Si(111), with one H on each top Si atom, after adsorbing 5.2 HCl per nm², reaction HCl(g) → HCl(surface, split or whole), 1.15 nm² cell
functional: RPBE//r²SCAN+rVV10
remark: r2SCAN+rVV10 missed its lab check on metals; a rebuilt layer, which a real surface needn't reach
ΔEr averaged over the coverage interval starting at 3.5 nm⁻² and ending at this coverage: -0.45 eV